When CCo2Ge2Sc2 (#12) is calculated with r2SCAN meta-GGA, the EFG tensor eigenvalue Vzz for C is -2.99 ×10²¹ V/m² and the electric field gradient asymmetry η at the carbon nucleus is 0.44.